Simulation summary

DFT-r2SCAN gives Zn2MgK2Se4 (space group C2/m, monoclinic) an electron effective mass of 0.23 m_0.